crystal & symmetry & case & method & remark & substitution energy E$_{sub}$ [eV] \\
\hline
CaSnO3 & R-3 & Ba substituting for Ca, 1 in 6 & PET-OMat-S (machine-learned potential) & - & 1.01 \\
tetragonal LaAgO & P4/nmm & Mn-for-Ag substitution (Mn$_{Ag}$), sublattice concentration 1/8 & DFT (PBEsol) & - & 1.81 \\
orthorhombic CsAlCl$_{4}$ & Pnma & Te-for-Cl substitution (Te$_{Cl}$) (site 1 of 3), sublattice concentration 1/32 & MS1 & doubtful: it includes the strain energy of another functional's geometry & 3.28 \\
cubic VPdNi$_{4}$ & F$\bar{4}$3m & Au-for-Pd substitution (Au$_{Pd}$), sublattice concentration 1/4 & DFT (PBEsol) & - & 0.21 \\
ScAlO$_{3}$ perovskite & - & Mo-for-Al substitution (Mo$_{Al}$), sublattice concentration 1/8 & DFT-LDA & doubtful: it includes the strain energy of another functional's geometry & 5.61 \\
Ta2RhAl3 & P63/mmc & Nb substituting for Ta, 1 in 12 & HSE06 hybrid DFT & - & -0.14 \\
FeB-type TiSi & Pnma & Ag-for-Si substitution (Ag$_{Si}$), sublattice concentration 1/16 & DFT (PBEsol) & - & 2.57 \\
rhombohedral Ta$_{6}$Co$_{7}$ & R$\bar{3}$m & Zn-for-Co substitution (Zn$_{Co}$) (6-fold site), sublattice concentration 1/28 & PET-OMat-S (machine-learned potential) & - & 0.10 \\
tetragonal Sr$_{8}$Bi$_{4}$OF$_{2}$ & I4/mmm & Sn-for-Bi substitution (Sn$_{Bi}$) (14-fold site), sublattice concentration 1/8 & MACE-MPA-0 (machine-learned potential) & - & 0.86 \\
tetragonal Sc$_{2}$TiNbGe$_{2}$ & P$\bar{4}$m2 & Y-for-Sc substitution (Y$_{Sc}$), sublattice concentration 1/8 & r²SCAN+SOC & - & 0.17 \\
SiC2N4 & Pn-3m & Cu substituting for Si, 1 in 4 & DFT (PBEsol) & - & 7.40 \\
β-W & - & substitutional Sn impurity (Sn$_{W}$) (14-fold site), sublattice concentration 1/32 & HSE06 hybrid DFT & - & 1.98 \\